{"compound": "amorphous Ga-Zn mixed oxide with a molar Ga-to-Zn ratio of 1:5", "system": "O atom (bonded to 4 Zn; 3.75 Å from the defect) at an O vacancy with one H 2.5 Å away (charge -1; as H on metal; the missing O was bonded to 1 Ga and 3 Zn; the metals nearest to the vacant site are Ga at 1.6 Å, Zn at 1.6 Å, Zn at 1.7 Å, Zn at 2.5 Å and Ga at 3.2 Å)", "method": "r2SCAN", "remark": "such values missed their lab check; a learned potential made the glass; metals trap two of the electrons, and in HSE06 such forms are almost never as stable as charge +1", "quadrupole coupling C_Q of ¹⁷O [MHz]": 2.78, "field-gradient asymmetry η": 0.28}
{"compound": "amorphous mixed oxide of indium, gallium and zinc in the atomic proportions 1:1:2", "system": "O atom (bonded to 1 In, 1 Ga and 1 Zn; 3.69 Å from the defect) at interstitial H (charge +1; as a hydroxyl; nearest metals Zn at 2.4 Å, Zn at 2.6 Å, Zn at 2.8 Å, Ga at 2.9 Å and In at 3.0 Å)", "method": "r2SCAN", "remark": "such values missed their lab check; a learned potential made the glass; includes a lasting rearrangement of the glass", "quadrupole coupling C_Q of ¹⁷O [MHz]": 5.37, "field-gradient asymmetry η": 0.49}
{"compound": "Ga2O3 in the amorphous state", "system": "O atom (bonded to 3 Ga; 2.67 Å from the defect) at an O vacancy holding one H (charge +1; as H on metal; the missing O was bonded to 3 Ga; nearest metals Ga at 1.8 Å, Ga at 2.2 Å, Ga at 2.3 Å, Ga at 3.1 Å and Ga at 3.6 Å)", "method": "r2SCAN", "remark": "such values missed their lab check; a learned potential made the glass", "quadrupole coupling C_Q of ¹⁷O [MHz]": 5.74, "field-gradient asymmetry η": 0.12}
{"compound": "amorphous In-Ga-Zn oxide (In:Ga:Zn = 5:1:6)", "system": "O atom (bonded to 1 In and 3 Zn; 3.01 Å from the defect) at interstitial H (charge -1; as H on metal; nearest metals Zn at 1.7 Å, In at 1.9 Å, Zn at 2.2 Å, Zn at 3.3 Å and Zn at 3.3 Å)", "method": "r2SCAN", "remark": "such values missed their lab check; a learned potential made the glass; usually not the lowest form at this charge", "quadrupole coupling C_Q of ¹⁷O [MHz]": -1.11, "field-gradient asymmetry η": 0.89}
{"compound": "amorphous In-Zn oxide (In:Zn = 5:1)", "system": "O atom (bonded to 3 In and 1 Zn; 2.89 Å from the defect) at interstitial H (charge +1; as a hydroxyl; nearest metals Zn at 2.5 Å, Zn at 2.5 Å, In at 2.7 Å, In at 2.7 Å and In at 2.8 Å)", "method": "r2SCAN", "remark": "such values missed their lab check; a learned potential made the glass", "quadrupole coupling C_Q of ¹⁷O [MHz]": -1.58, "field-gradient asymmetry η": 0.60}
{"compound": "amorphous In-Zn mixed oxide with a molar In-to-Zn ratio of 1:3", "system": "O atom (bonded to 4 Zn; 3.02 Å from the defect) at an O vacancy with one H 3.7 Å away (charge -1; as H on metal; the missing O was bonded to 4 Zn; the metals nearest to the vacant site are Zn at 1.3 Å, Zn at 1.7 Å, Zn at 1.7 Å, Zn at 2.8 Å and In at 3.3 Å)", "method": "r2SCAN", "remark": "such values missed their lab check; a learned potential made the glass; it may ionize in a larger cell; metals trap two of the electrons, and in HSE06 such forms are almost never as stable as charge +1; includes a lasting rearrangement of the glass", "quadrupole coupling C_Q of ¹⁷O [MHz]": 2.64, "field-gradient asymmetry η": 0.85}
{"compound": "amorphous In-Ga mixed oxide with a molar In-to-Ga ratio of 1:2", "system": "O atom (bonded to 3 Ga; 3.90 Å from the defect) at interstitial H (charge -1; as a hydroxyl; nearest metals Ga at 2.4 Å, In at 2.7 Å, Ga at 2.8 Å, Ga at 3.1 Å and Ga at 3.2 Å)", "method": "r2SCAN", "remark": "such values missed their lab check; a learned potential made the glass; metals trap two of the electrons, and in HSE06 such forms are almost never as stable as charge +1; includes a lasting rearrangement of the glass", "quadrupole coupling C_Q of ¹⁷O [MHz]": 3.61, "field-gradient asymmetry η": 0.84}
{"compound": "amorphous In-Ga oxide (In:Ga = 1:1)", "system": "O atom (bonded to 3 In and 1 Ga; to 2 In and 1 Ga without the defect; 3.79 Å from the defect) at an O vacancy (charge 0; the missing O was bonded to 3 In and 1 Ga; nearest metals In at 1.6 Å, In at 2.0 Å, Ga at 2.4 Å, In at 2.4 Å and In at 3.7 Å)", "method": "r2SCAN", "remark": "such values missed their lab check; a learned potential made the glass", "quadrupole coupling C_Q of ¹⁷O [MHz]": -2.73, "field-gradient asymmetry η": 0.46}
{"compound": "amorphous In-Ga mixed oxide with a molar In-to-Ga ratio of 1:5", "system": "O atom (bonded to 1 In and 2 Ga; 3.16 Å from the defect) at an O vacancy holding one H (charge -1; as H on metal; the missing O was bonded to 1 In and 2 Ga; nearest metals Ga at 1.4 Å, Ga at 1.6 Å, In at 2.4 Å, Ga at 2.9 Å and Ga at 3.4 Å)", "method": "LAK on r²SCAN geometries", "remark": "such values missed their lab check; a learned potential made the glass; metals trap two of the electrons, and in HSE06 such forms are almost never as stable as charge +1", "quadrupole coupling C_Q of ¹⁷O [MHz]": 5.23}
{"compound": "amorphous In-Ga-Zn oxide (In:Ga:Zn = 1:3:2)", "system": "O atom (bonded to 1 In, 1 Ga and 2 Zn; 3.55 Å from the defect) at interstitial H (charge -1; as a hydroxyl; nearest metals Ga at 2.4 Å, Zn at 2.5 Å, In at 2.6 Å, Zn at 2.8 Å and Zn at 2.8 Å)", "method": "r2SCAN", "remark": "such values missed their lab check; a learned potential made the glass; metals trap two of the electrons, and in HSE06 such forms are almost never as stable as charge +1", "quadrupole coupling C_Q of ¹⁷O [MHz]": -2.38, "field-gradient asymmetry η": 0.86}
{"compound": "amorphous mixed oxide of indium, gallium and zinc in the atomic proportions 3:1:1", "system": "O atom (bonded to 4 In; 3.41 Å from the defect) at an O vacancy holding one H (charge -1; as H on metal; the missing O was bonded to 4 In; nearest metals In at 2.1 Å, In at 2.1 Å, In at 2.5 Å, In at 2.6 Å and In at 2.8 Å)", "method": "LAK on r²SCAN geometries", "remark": "such values missed their lab check; a learned potential made the glass; it may ionize in a larger cell; metals trap two of the electrons, and in HSE06 such forms are almost never as stable as charge +1", "quadrupole coupling C_Q of ¹⁷O [MHz]": -2.24}
{"compound": "amorphous Ga-Zn mixed oxide with a molar Ga-to-Zn ratio of 2:1", "system": "O atom (bonded to 2 Ga and 1 Zn; 3.43 Å from the defect) at interstitial H (charge +1; as a hydroxyl; nearest metals Ga at 2.4 Å, Zn at 2.4 Å, Ga at 2.6 Å, Ga at 3.1 Å and Ga at 3.3 Å)", "method": "HSE06 on r²SCAN geometries", "remark": "such values missed their lab check; a learned potential made the glass", "quadrupole coupling C_Q of ¹⁷O [MHz]": 5.45}
{"compound": "amorphous In-Zn mixed oxide with a molar In-to-Zn ratio of 1:2", "system": "O atom (bonded to 2 In and 2 Zn; 3.27 Å from the defect) at an O vacancy (charge +2; the missing O was bonded to 1 In and 3 Zn; nearest metals Zn at 2.0 Å, Zn at 2.1 Å, Zn at 2.5 Å, In at 2.8 Å and In at 2.9 Å)", "method": "r2SCAN", "remark": "such values missed their lab check; a learned potential made the glass; includes a lasting rearrangement of the glass", "quadrupole coupling C_Q of ¹⁷O [MHz]": -1.82, "field-gradient asymmetry η": 0.61}
{"compound": "amorphous In-Zn mixed oxide with a molar In-to-Zn ratio of 1:5", "system": "O atom (bonded to 4 Zn; 3.05 Å from the defect) at an O vacancy (charge 0; the missing O was bonded to 4 Zn; nearest metals Zn at 1.6 Å, Zn at 1.8 Å, Zn at 1.8 Å, Zn at 2.2 Å and Zn at 2.7 Å)", "method": "HSE06 on r²SCAN geometries", "remark": "such values missed their lab check; a learned potential made the glass; it may ionize in a larger cell; the sign means little, as η is near 1", "quadrupole coupling C_Q of ¹⁷O [MHz]": 2.53}
{"compound": "amorphous mixed oxide of indium, gallium and zinc in the atomic proportions 3:1:2", "system": "O atom (bonded to 1 In, 1 Ga and 1 Zn; 2.15 Å from the defect) at interstitial H (charge +1; as a hydroxyl; nearest metals Zn at 2.4 Å, In at 2.5 Å, Zn at 2.7 Å, In at 2.8 Å and Ga at 2.8 Å)", "method": "r2SCAN", "remark": "such values missed their lab check; a learned potential made the glass; the sign means little, as η is near 1", "quadrupole coupling C_Q of ¹⁷O [MHz]": 3.88, "field-gradient asymmetry η": 0.97}
{"compound": "amorphous In-Zn oxide (In:Zn = 2:1)", "system": "O atom (bonded to 3 In and 1 Zn; 3.75 Å from the defect) at interstitial H (charge -1; as a hydroxyl; nearest metals In at 2.4 Å, In at 2.7 Å, In at 2.7 Å, In at 2.8 Å and Zn at 2.8 Å)", "method": "HSE06 on r²SCAN geometries", "remark": "such values missed their lab check; a learned potential made the glass; the structure isn't a minimum in HSE06; it may ionize in a larger cell; metals trap two of the electrons, and in HSE06 such forms are almost never as stable as charge +1", "quadrupole coupling C_Q of ¹⁷O [MHz]": 1.68}
{"compound": "amorphous Ga-Zn mixed oxide with a molar Ga-to-Zn ratio of 1:2", "system": "O atom (bonded to 1 Ga and 2 Zn; to 1 Ga and 3 Zn without the defect; 2.89 Å from the defect) at an O vacancy (charge 0; the missing O was bonded to 1 Ga and 3 Zn; nearest metals Zn at 1.4 Å, Zn at 1.8 Å, Zn at 1.8 Å, Ga at 3.2 Å and Zn at 3.2 Å)", "method": "LAK on r²SCAN geometries", "remark": "such values missed their lab check; a learned potential made the glass; includes a lasting rearrangement of the glass; the sign means little, as η is near 1", "quadrupole coupling C_Q of ¹⁷O [MHz]": -3.65}
{"compound": "amorphous mixed oxide of indium, gallium and zinc in the atomic proportions 1:4:1", "system": "O atom (bonded to 3 Ga; 2.89 Å from the defect) at an O vacancy (charge +2; the missing O was bonded to 2 Ga and 1 Zn; nearest metals Ga at 2.2 Å, Zn at 2.5 Å, Ga at 2.9 Å, Ga at 3.0 Å and Ga at 3.2 Å)", "method": "r2SCAN", "remark": "such values missed their lab check; a learned potential made the glass; includes a lasting rearrangement of the glass", "quadrupole coupling C_Q of ¹⁷O [MHz]": 5.84, "field-gradient asymmetry η": 0.36}
{"compound": "amorphous mixed oxide of indium, gallium and zinc in the atomic proportions 3:2:1", "system": "O atom (bonded to 2 In, 1 Ga and 1 Zn at 2.07 to 2.16 Å), defect-free, quenched sample 3", "method": "r2SCAN", "remark": "such values missed their lab check; a learned potential made the glass", "quadrupole coupling C_Q of ¹⁷O [MHz]": 2.59, "field-gradient asymmetry η": 0.64}
{"compound": "amorphous In-Ga mixed oxide with a molar In-to-Ga ratio of 2:1", "system": "O atom (bonded to 3 In and 1 Ga at 1.90 to 2.56 Å), defect-free, quenched sample 3", "method": "HSE06 on r²SCAN geometries", "remark": "such values missed their lab check; a learned potential made the glass", "quadrupole coupling C_Q of ¹⁷O [MHz]": 3.19}
{"compound": "amorphous In-Ga-Zn oxide (In:Ga:Zn = 1:3:6)", "system": "O atom (bonded to 1 In and 3 Zn; 3.01 Å from the defect) at an O vacancy holding two H (charge +2; as one H on metal and a hydroxyl; the missing O was bonded to 1 Ga and 3 Zn; nearest metals Ga at 1.6 Å, Zn at 2.1 Å, Zn at 2.1 Å, Zn at 2.6 Å and In at 3.4 Å)", "method": "r2SCAN", "remark": "such values missed their lab check; a learned potential made the glass", "quadrupole coupling C_Q of ¹⁷O [MHz]": 2.25, "field-gradient asymmetry η": 0.71}
{"compound": "amorphous mixed oxide of indium, gallium and zinc in the atomic proportions 2:1:1", "system": "O atom (neighbours In at 2.07 Å (which has 5 O), In at 2.23 Å (6 O), In at 2.27 Å (6 O), In at 2.39 Å (5 O); 2.26 Å from the defect) at an O vacancy (charge +2; the missing O was bonded to 3 In and 1 Ga; nearest metals In at 2.2 Å, In at 2.3 Å, Ga at 2.4 Å, In at 2.5 Å and In at 3.3 Å)", "method": "LAK on r²SCAN geometries", "remark": "such values missed their lab check; a learned potential made the glass", "quadrupole coupling C_Q of ¹⁷O [MHz]": 2.33, "field-gradient asymmetry η": 0.76}
{"compound": "amorphous In-Ga-Zn oxide (In:Ga:Zn = 2:1:3)", "system": "O atom (bonded to 2 In and 1 Zn; to 2 In and 2 Zn without the defect; 1.66 Å from the defect) at an O vacancy (charge +2; the missing O was bonded to 3 In and 1 Zn; nearest metals In at 2.2 Å, Zn at 2.4 Å, In at 2.4 Å, In at 2.5 Å and Zn at 2.8 Å)", "method": "r2SCAN", "remark": "such values missed their lab check; a learned potential made the glass", "quadrupole coupling C_Q of ¹⁷O [MHz]": 5.26, "field-gradient asymmetry η": 0.48}
{"compound": "amorphous Ga-Zn mixed oxide with a molar Ga-to-Zn ratio of 1:1", "system": "O atom (bonded to 1 Ga and 2 Zn at 1.86 to 1.93 Å), defect-free, quenched sample 4", "method": "HSE06 on r²SCAN geometries", "remark": "such values missed their lab check; a learned potential made the glass", "quadrupole coupling C_Q of ¹⁷O [MHz]": 4.96}
{"compound": "amorphous In-Ga-Zn oxide (In:Ga:Zn = 2:3:1)", "system": "O atom (bonded to 1 In and 2 Ga; to 2 In and 1 Ga without the defect; 3.95 Å from the defect) at an O vacancy holding one H (charge +1; as H on metal; the missing O was bonded to 1 In, 2 Ga and 1 Zn; nearest metals Ga at 2.0 Å, Zn at 2.1 Å, In at 2.3 Å, Ga at 2.4 Å and Ga at 3.4 Å)", "method": "LAK on r²SCAN geometries", "remark": "such values missed their lab check; a learned potential made the glass; includes a lasting rearrangement of the glass", "quadrupole coupling C_Q of ¹⁷O [MHz]": -3.77}
{"compound": "amorphous mixed oxide of indium, gallium and zinc in the atomic proportions 1:1:4", "system": "O atom (bonded to 1 In and 3 Zn; 3.80 Å from the defect) at an O vacancy (charge 0; the missing O was bonded to 2 In and 2 Zn; nearest metals In at 1.5 Å, Zn at 1.8 Å, Zn at 2.2 Å, Ga at 3.0 Å and In at 3.1 Å)", "method": "LAK on r²SCAN geometries", "remark": "such values missed their lab check; a learned potential made the glass", "quadrupole coupling C_Q of ¹⁷O [MHz]": 2.57}
{"compound": "amorphous mixed oxide of indium, gallium and zinc in the atomic proportions 2:1:2", "system": "O atom (bonded to 1 In, 1 Ga and 1 Zn; to 2 In, 1 Ga and 1 Zn without the defect; 3.19 Å from the defect) at an O vacancy (charge +2; the missing O was bonded to 2 In and 1 Zn; nearest metals In at 2.2 Å, In at 2.3 Å, Zn at 2.5 Å, Zn at 2.9 Å and Ga at 3.5 Å)", "method": "LAK on r²SCAN geometries", "remark": "such values missed their lab check; a learned potential made the glass", "quadrupole coupling C_Q of ¹⁷O [MHz]": 4.16}
{"compound": "amorphous In-Ga mixed oxide with a molar In-to-Ga ratio of 3:1", "system": "O atom (bonded to 2 In and 1 Ga at 1.85 to 2.22 Å), defect-free, quenched sample 5", "method": "r2SCAN", "remark": "such values missed their lab check; a learned potential made the glass", "quadrupole coupling C_Q of ¹⁷O [MHz]": 5.63, "field-gradient asymmetry η": 0.53}
{"compound": "InGaZnO4 (amorphous, quench rate = 3 K/ps)", "system": "O atom (bonded to 1 In and 2 Ga; 3.00 Å from the defect) at an O vacancy holding one H (charge -1; as H on metal; the missing O was bonded to 1 In, 1 Ga and 1 Zn; nearest metals Ga at 1.6 Å, In at 1.9 Å, Zn at 1.9 Å, Ga at 3.2 Å and In at 3.5 Å)", "method": "HSE06 on r²SCAN geometries", "remark": "such values missed their lab check; a learned potential made the glass; metals trap two of the electrons, and in HSE06 such forms are almost never as stable as charge +1; includes a lasting rearrangement of the glass", "quadrupole coupling C_Q of ¹⁷O [MHz]": 5.60}
{"compound": "amorphous In2O3", "system": "O atom (bonded to 4 In; 3.20 Å from the defect) at an O vacancy with one H 2.8 Å away (charge -1; as H on metal; the missing O was bonded to 4 In; the metals nearest to the vacant site are In at 1.8 Å, In at 2.1 Å, In at 2.1 Å, In at 2.6 Å and In at 3.7 Å)", "method": "LAK on r²SCAN geometries", "remark": "such values missed their lab check; a learned potential made the glass; it may ionize in a larger cell; metals trap two of the electrons, and in HSE06 such forms are almost never as stable as charge +1", "quadrupole coupling C_Q of ¹⁷O [MHz]": -1.95}
{"compound": "amorphous mixed oxide of indium, gallium and zinc in the atomic proportions 5:1:3", "system": "O atom (bonded to 1 Ga and 3 Zn at 1.87 to 2.08 Å), defect-free, quenched sample 5", "method": "HSE06 on r²SCAN geometries", "remark": "such values missed their lab check; a learned potential made the glass", "quadrupole coupling C_Q of ¹⁷O [MHz]": 3.01}
{"compound": "amorphous mixed oxide of indium, gallium and zinc in the atomic proportions 2:2:1", "system": "O atom (bonded to 1 In, 1 Ga and 1 Zn; 2.93 Å from the defect) at interstitial H (charge +1; as a hydroxyl; nearest metals In at 2.7 Å, Zn at 2.9 Å, In at 3.0 Å, Zn at 3.0 Å and In at 3.0 Å)", "method": "LAK on r²SCAN geometries", "remark": "such values missed their lab check; a learned potential made the glass; includes a lasting rearrangement of the glass", "quadrupole coupling C_Q of ¹⁷O [MHz]": 4.87}